DFT results

rev-vdW-DF2 predicts that the Cu_Ru defect 1.3 Å beneath the Al-terminated (100) surface of RuAl has a height of Cu above the clean surface's top atoms of -1.43 Å, a displacement of Cu from the lattice site of 0.17 Å, a distance from Cu to the nearest Al of 2.60 Å, a distance from Cu to the nearest Ru of 2.84 Å, a Bader charge of Cu of -0.78 e and a largest displacement of a host atom of 0.08 Å.